Relaxed structures from a DFT study of the reaction Cl* + H* → HCl(g) (recombinative desorption) at two top atoms that face each other across a trough (Ge-Cl and Sn-H) on otherwise H-covered Ge(110)

They can include metastable forms and reference structures, such as a clean host or a free molecule. Learned potentials proposed many of the starting structures, and made any amorphous part.

A slab (ClGe59H23Sn), relaxed in r2SCAN+rVV10 with the first 24 atoms held:
84
Lattice="12.0007 0 0 0 11.3144 0 0 0 25" pbc="T T F"
H 0 0.889 6
H 4 0.889 6
H 8.001 0.889 6
H 2 3.354 6
H 6 3.354 6
H 10.001 3.354 6
H 0 6.546 6
H 4 6.546 6
H 8.001 6.546 6
H 2 9.011 6
H 6 9.011 6
H 10.001 9.011 6
Ge 0 0 7.257
Ge 4 0 7.257
Ge 8.001 0 7.257
Ge 2 4.243 7.257
Ge 6 4.243 7.257
Ge 10.001 4.243 7.257
Ge 0 5.657 7.257
Ge 4 5.657 7.257
Ge 8.001 5.657 7.257
Ge 2 9.9 7.257
Ge 6 9.9 7.257
Ge 10.001 9.9 7.257
Ge 0.001 1.412 9.24
Ge 3.998 1.41 9.244
Ge 8 1.413 9.233
Ge 2.001 2.826 9.237
Ge 6 2.823 9.233
Ge 10 2.825 9.233
Ge 0.004 7.074 9.235
Ge 3.998 7.077 9.232
Ge 7.998 7.08 9.23
Ge 2 8.491 9.245
Ge 5.998 8.488 9.238
Ge 10.003 8.483 9.233
Ge 2 4.238 11.23
Ge 6.006 4.248 11.215
Ge 9.992 4.257 11.21
Ge 4.002 5.653 11.216
Ge 7.997 5.673 11.221
Ge 11.999 5.654 11.221
Ge 6.001 9.898 11.234
Ge 10.001 9.894 11.225
Ge 3.999 11.309 11.242
Ge 8.004 11.311 11.22
Ge 11.999 11.31 11.234
Ge 1.999 9.892 11.255
Ge 4.012 1.412 13.235
Ge 8.012 1.421 13.2
Ge 11.977 1.432 13.209
Ge 1.999 2.814 13.218
Ge 6.01 2.825 13.195
Ge 9.992 2.856 13.2
Ge 4.005 7.077 13.204
Ge 8 7.078 13.223
Ge 11.995 7.056 13.218
Ge 6.003 8.496 13.239
Ge 10.005 8.489 13.225
Ge 1.992 8.462 13.25
Ge 4.011 5.568 15.122
Ge 8.004 0.007 15.173
Ge 11.882 0.102 15.235
Ge 1.975 4.234 15.199
Ge 6.038 4.229 15.183
Ge 9.995 4.26 15.191
Ge 11.994 5.641 15.2
Ge 8.004 5.653 15.196
Ge 6.039 9.931 15.208
Ge 9.977 9.936 15.185
Ge 4.113 0.071 15.269
Sn 1.981 9.923 15.43
H 8.016 0.907 16.422
H 11.732 1.059 16.432
H 6.014 3.344 16.441
H 9.985 3.352 16.435
H 0.002 6.541 16.448
H 9.984 9.052 16.446
H 4.246 1.035 16.462
H 2.007 3.351 16.459
H 7.991 6.54 16.453
H 6.078 9.054 16.467
H 1.879 8.958 16.843
Cl 4.045 6.821 16.938
